Computed values

copper aluminum selenide (CuAlSe2) [P42/m] / r2SCAN meta-GGA (remark: doubtful) / isotropic average of the lattice thermal conductivity tensor at room temperature: 2.015 W/(m·K) / lattice thermal conductivity perpendicular to the c axis at room temperature: 1.201 W/(m·K) / κL along the c axis at room temperature: 3.644 W/(m·K) / orientation-averaged phonon thermal conductivity at room temperature for isotopically pure material: 2.035 W/(m·K)